First-principles data

amorphous SiO2 with 4.1 OH per nm², carrying the product of O-H* + RuCp2 → O-Ru(C5H5)* + CpH, reaction Ru(C5H5)* + H2 → RuH(C5H5)* + H* (with that H on an atom that held the fragment), 1.45 nm² cell, gas at 10 Pa by transition-state theory on rev-vdW-DF2//r2SCAN+rVV10 (remark: not checked against measurements; one patch of a glass that a learned potential made; the precursor's own reaction is doubtful; the slab has a lower form) → log10 of the rate constant of the reaction from the adsorbed state in s⁻¹ (250 °C) 4.7
amorphous Si3N4 with surface densities of 4.3 NH2 and 4.3 NH per nm², reaction N-H* + WF6 → N-WF5* + HF at a full inhibitor layer of acetylacetone (enol) (bound by Hacac + NH2* → C5H7O2* + NH3; 3.4 per nm²), 1.16 nm² supercell, gas pressure 10 Pa by transition-state theory on optB88-vdW//r2SCAN+rVV10 (remark: not checked against measurements; a structure isn't fully relaxed; from a constrained structure, not a true saddle; its edge-sharing tetrahedra may be unusually reactive; one patch of a glass that a learned potential made; the slab has a lower form; with estimated vibrations) → log10 of the rate constant of the reaction from the adsorbed state in s⁻¹ (400 °C) -15.1
amorphous Al2O3 with 7.2 OH per 100 Å² of surface, reaction O-[C3H9Si]* + MoO2Cl2 → O-MoOCl2(O[C3H9Si])* at a full inhibitor layer of hexamethyldisilazane (bound by SiMe3(NHSiMe3) + H* → SiC3H9* + SiC3H11N; 2.7 per nm²), 1.11 nm² supercell, gas pressure 10 Pa by transition-state theory on optB88-vdW//r2SCAN+rVV10 (remark: not checked against measurements; one patch of a glass that a learned potential made; the slab has a lower form; with estimated vibrations) → log10 of the rate constant of the reaction from the adsorbed state in s⁻¹ (400 °C) 2.5